Task: estimate the rev-vdW-DF2//r²SCAN+rVV10 result for initially bare amorphous Al2O3, after replacing 5.4 O per nm² by 2 Br each (1.11 nm² cell) (remark: a rebuilt layer, which a real surface needn't reach; one patch of a glass that a learned potential made; the slab may be too thin).
Answer: shift of the vacuum level from the unmodified surface, relative to the potential deep in the slab 1.26 eV

Q: What does HSE06//r²SCAN+rVV10 give for Si(111) with a full OH monolayer on the surface Si atoms, after 7.8 nm⁻² of the OH have been replaced by F (1.15 nm² cell) (remark: r2SCAN+rVV10 missed its lab check on level shifts)?
A: The shift of the vacuum level from the unmodified surface, relative to the potential deep in the slab is 2.31 eV.

Task: estimate the HSE06//r²SCAN+rVV10 result for Ge(100)-(2×1) with one OH and one H on each dimer, all OH on the same side of the dimer row, after replacing 1.6 OH per nm² by Cl (1.28 nm² cell) (remark: r2SCAN+rVV10 missed its lab check on level shifts).
Answer: shift of the vacuum level from the unmodified surface, relative to the potential deep in the slab 0.59 eV

Q: What does r²SCAN+rVV10 give for GaN(0001) with 75% of the surface Ga atoms terminated by OH and 25% by H2O, after adsorption of 3.8 HF/nm² (1.05 nm² cell) (remark: a rebuilt layer, which a real surface needn't reach; the polar slab has an unscreened field; the starting surface has a lower form)?
A: The shift of the vacuum level from the unmodified surface, relative to the potential deep in the slab is 0.75 eV.

Task: estimate the r²SCAN+rVV10 result for SnO2(110) (rutile, initially clean) following 1:2 O-to-Br exchange of 2.3 O/nm² (1.29 nm² cell) (remark: sensitive to the slab's thickness).
Answer: shift of the vacuum level from the unmodified surface, relative to the potential deep in the slab 0.10 eV